PBEsol ΔSCF on r²SCAN+rVV10 geometries predicts that a C atom (in C4H9S; bonded to 2 H and 2 C; one of 2 alike) of reacted BuSH (split into C4H9S (on Ru) and H (on Ru)) on bare RuAl (110) substrate (θ = 1.00 nm⁻²) (remark: its lab check passed, but had no case like this; other products may be lower) has a C 1s binding energy (referenced to the Fermi level, calibrated to one measured line) of 284.71 eV.
r²SCAN ΔSCF on r²SCAN+rVV10 geometries gives a C atom (bonded to 3 H and C; C-C 1.50 Å; one of 2 alike) of gaseous (2,4-dimethylpentadienyl)(ethylcyclopentadienyl)ruthenium (Ru(EtCp)(dmpd)) (isolated gas-phase molecule) (remark: its lab check passed, but lacked some of these elements) an E_B(C 1s) (E_vac = 0, calibrated to one experimental line) of 290.26 eV, a C 1s binding energy shift relative to C bonded to 4 H in gas-phase CH4 of -0.58 eV, an initial-state C 1s chemical shift referenced to C bonded to 4 H atoms in the free CH4 molecule of 0.37 eV and a C 1s core-level shift minus its initial-state part, relative to C bonded to 4 H in gas-phase CH4 of -0.95 eV.
HSE06 ΔSCF on r²SCAN+rVV10 geometries predicts that a C atom (in CH3Cl3Ta; bonded to 3 H and Ta) of the adsorbed product of the step O-TaCl4* + AlMe3 → O-TaMeCl3* + AlMe2Cl (earlier: TaCl5 binds at O-H and loses Cl as HCl) on (101) face of alpha-cristobalite SiO2 carrying 4.9 hydroxyls per square nanometre as single silanols (θ = 0.61 nm⁻²) (remark: its lab check passed, but had no case like this; the product may have lower forms) has a C 1s core ionization energy (relative to the vacuum level of the surface with no adsorbate, calibrated using one experimental peak) of 289.70 eV.
RPBE ΔSCF on r²SCAN+rVV10 geometries predicts that a C atom (bonded to 3 H and Si; one of 3 alike) of intact adsorbed SiHMe3 on clean C54-TiSi2(001) (θ = 0.64 nm⁻²) (remark: its lab check passed, but had no case like this; the thin slab distorts; the surface is metastable, as it has a lower form; at best metastable, as a reacted form is lower; the hole is probably overscreened in this small cell) has a C 1s binding energy (referenced to the Fermi level, calibrated to one measured line) of 285.04 eV.
r²SCAN ΔSCF on r²SCAN+rVV10 geometries gives a C atom (in C4H12NSi; bonded to 3 H and Si; C-Si 1.84 Å) of the adsorbed product of the step SiMe2(NMe2)2 → SiMe2(NMe2)* + NMe2* on clean α-Al2O3(0001) (θ = 0.73 nm⁻²) (remark: its lab check passed, but had no case like this; the product may have lower forms) a C 1s core ionization energy (relative to the vacuum level of the surface with no adsorbate, calibrated using one experimental peak) of 288.57 eV.
PBEsol ΔSCF on r²SCAN+rVV10 geometries gives a C atom (bonded to 3 H and C) of intact adsorbed EtI on Mo(110), with half a layer of O in threefold hollows (2×1) (coverage 0.89 per nm²) (remark: its lab check passed, but had no case like this) a C 1s binding energy (referenced to the Fermi level, calibrated to one measured line) of 284.96 eV.
PBEsol ΔSCF on r²SCAN+rVV10 geometries predicts that a C atom (bonded to 3 C, and to 2 Ru of the surface) of intact adsorbed benzaldehyde on (2×2)-O/Ru(0001) (0.25 ML, hcp hollow) (θ = 0.99 nm⁻²) (remark: its lab check passed, but had no case like this; a bond of the surface opens) has a C 1s binding energy (referenced to the Fermi level, calibrated to one measured line) of 284.53 eV.
HSE06 ΔSCF on r²SCAN+rVV10 geometries predicts that a C atom (bonded to 3 H and N; C-N 1.45 Å; one of 7 alike) of intact adsorbed Zr(NMe2)4 on non-crystalline Si3N4 functionalized with NH2 at 4.3 groups/nm² and NH at 4.3 groups/nm² (θ = 0.86 nm⁻²) (remark: its lab check passed, but had no case like this; one small patch, and a learned potential made the glass; the surface is metastable, as it has a lower form; partly dissociated, with a bond stretched by over 18%; a bond of the surface opens) has a C 1s core ionization energy (relative to the vacuum level of the surface with no adsorbate, calibrated using one experimental peak) of 290.15 eV.
PBEsol ΔSCF on r²SCAN+rVV10 geometries gives a C atom (in CH3O; bonded to 3 H and O) of reacted MeOH (split into CH3O (on Ga) and H (on O)) on amorphous InGaZnO4 surface with OH at an areal density of 6.9 nm⁻² (θ = 0.86 nm⁻²) (remark: its lab check passed, but had no case like this; one small patch, and a learned potential made the glass; the surface is metastable, as it has a lower form; other products may be lower) a C 1s core ionization energy (relative to the vacuum level of the surface with no adsorbate, calibrated using one experimental peak) of 290.91 eV.
PBEsol ΔSCF on r²SCAN+rVV10 geometries predicts that a C atom (bonded to 2 H and 2 C; one of 2 alike) of gaseous (di-sec-butylamino)silane (SiH3(NsBu2)) (isolated gas-phase molecule) has an E_B(C 1s) (E_vac = 0, calibrated to one experimental line) of 290.32 eV and a C 1s binding energy shift relative to C bonded to 4 H in gas-phase CH4 of -0.52 eV.
RPBE ΔSCF on r²SCAN+rVV10 geometries predicts that a C atom (bonded to H and 2 C; one of 3 alike) of gaseous tris(acetylacetonato)iridium (Ir(acac)3) (isolated gas-phase molecule) (remark: its lab check passed, but lacked some of these elements) has an E_B(C 1s) (E_vac = 0, calibrated to one experimental line) of 289.10 eV and a C 1s binding energy shift relative to C bonded to 4 H in gas-phase CH4 of -1.74 eV.
HSE06 ΔSCF on r²SCAN+rVV10 geometries gives a C atom (in C4H12NSi; bonded to 2 H, N and C; one of 2 alike) of the adsorbed product of the step Si-H* + SiH2(NEt2)2 → Si-SiH2(NEt2)* + HNEt2 on Si(100)-(2×1), with one H on each dimer atom (coverage 0.85 per nm²) (remark: its lab check passed, but had no case like this; the product may have lower forms) a C 1s core ionization energy (relative to the vacuum level of the surface with no adsorbate, calibrated using one experimental peak) of 290.53 eV.